K$_4$TaNb$_3$S$_{12}$ [R3m, #160] by PET-MAD-S 1.6 (machine-learned potential) => maximum phonon frequency at Γ (simulation cell) 478.0 1/cm
hafnium germanate [Ima2, #46] by MACE-MPA-0+D3(BJ) (machine-learned potential) => maximum phonon frequency at Γ (simulation cell) 932.4 1/cm
K2WBr5Cl [I4mm] by SevenNet-l3i5 (machine-learned potential) => maximum phonon frequency at Γ (simulation cell) 285.3 1/cm
AgBiCrMoO8 [I-4] by MACE-MPA-0 (machine-learned potential) => maximum phonon frequency at Γ (simulation cell) 834.1 1/cm, formation energy referenced to the I-4 phases of AgBiCr$_2$O$_8$ and AgBiMo$_2$O$_8$ -5.731 meV atom⁻¹
SnHfSiO6 [P2] by MACE-MPA-0+D3(BJ) (machine-learned potential) => maximum phonon frequency at Γ (simulation cell) 970.7 1/cm
BN [Fm-3m] by DFT-PBE => maximum phonon frequency at Γ (simulation cell) 850.1 1/cm
ordered InAs$_{0.75}$P$_{0.25}$ [P-43m, #215] by PBE+D3(BJ) (remark: doubtful) => maximum phonon frequency at Γ (simulation cell) 291.2 1/cm
BaPbSr$_2$Sn$_4$O$_{12}$ [P4/mmm, #123] by MACE-MPA-0 (machine-learned potential) => maximum phonon frequency at Γ (simulation cell) 747.1 1/cm
bismuth niobate [Pmn2$_1$, #31] by SevenNet-0 (machine-learned potential) => maximum phonon frequency at Γ (simulation cell) 711.0 1/cm
Li$_8$SO$_3$ [Pm-3m, #221] by DFT-PBEsol => maximum phonon frequency at Γ (simulation cell) 735.2 1/cm
HfNbCP [P4/mmm] by PET-OMat-S (machine-learned potential) => maximum phonon frequency at Γ (simulation cell) 449.8 1/cm
Sn2PbHgSeTe3 [Amm2] by SevenNet-0 (machine-learned potential) => maximum phonon frequency at Γ (simulation cell) 123.7 1/cm, formation energy referenced to the Amm2 phases of Pb$_3$HgSeTe$_3$ and Sn$_3$HgSeTe$_3$ 5.493 meV atom⁻¹
MoW2Se3Te3, sheet by PET-MAD-S 1.6 (machine-learned potential) => maximum phonon frequency at Γ (simulation cell) 293.8 1/cm
Ca2Si2AsP2Br3 [Cm] by PET-OMat-S (machine-learned potential) => maximum phonon frequency at Γ (simulation cell) 480.9 1/cm
ordered CdTe$_{0.75}$S$_{0.25}$ [P-43m, #215] by PBEsol+D3(BJ) => maximum phonon frequency at Γ (simulation cell) 255.8 1/cm
zinc-blende HgSe [F-43m] by PET-MAD-S 1.6+D3(BJ) (machine-learned potential) => maximum phonon frequency at Γ (simulation cell) 168.8 1/cm
ordered Mg$_{0.5}$Zn$_{0.5}$O [P4/mmm, #123] by RPBE => maximum phonon frequency at Γ (simulation cell) 481.6 1/cm, formation energy referenced to the Fm-3m phases of MgO and ZnO -11.98 meV atom⁻¹
Mg$_2$Sn$_2$SiGeO$_{10}$ [Cm, #8] by SevenNet-0 (machine-learned potential) => maximum phonon frequency at Γ (simulation cell) 797.8 1/cm
NaSbSe2 [C2/m] by MACE-MPA-0+D3(BJ) (machine-learned potential) => maximum phonon frequency at Γ (simulation cell) 200.5 1/cm
HfTi$_3$S$_4$O$_4$ [Cmmm, #65] by SevenNet-l3i5 (machine-learned potential) => maximum phonon frequency at Γ (simulation cell) 663.8 1/cm
3C-SiC [F-43m] by PET-MAD-S 1.6 (machine-learned potential) => maximum phonon frequency at Γ (simulation cell) 805.8 1/cm
MgZnSi2O6 [Cm] by rigid-ion Morse (force field) (remark: doubtful: it relaxed to a cell whose proportions differ from the given one's by over 8%) => maximum phonon frequency at Γ (simulation cell) 968.0 1/cm, formation energy referenced to the C2/m phases of MgSiO$_3$ and ZnSiO$_3$ -20.47 meV atom⁻¹
germanium nitride [I-43d, #220] by DFT-PBEsol => maximum phonon frequency at Γ (simulation cell) 834.2 1/cm
HfSi$_3$O$_8$ [Immm, #71] by MACE-MPA-0 (machine-learned potential) => maximum phonon frequency at Γ (simulation cell) 937.6 1/cm